Simulation summary

r2SCAN+rVV10 run on NiAu2F12 (R-3) finished: mass per unit volume = 6.09 g/cm³, ΔE vs. competing phases = -35 meV per atom, cohesion energy = 2.84 eV atom⁻¹
r2SCAN+rVV10 run on Ag2Pt3TiSe6 (P-3m1) finished: mass per unit volume = 9.08 g/cm³, ΔE vs. competing phases = 24 meV per atom, cohesion energy = 4.37 eV atom⁻¹
r2SCAN+rVV10 run on AcSCl (F-43m, cubic) finished: mass per unit volume = 5.64 g/cm³, ΔE vs. competing phases = 23 meV per atom, cohesion energy = 5.46 eV atom⁻¹
r²SCAN run on NiGe2 (Fm-3m) finished: mass per unit volume = 7.39 g/cm³, ΔE vs. competing phases = 63 meV per atom, cohesion energy = 4.25 eV atom⁻¹, DOS at E_F = 0.34 per eV per atom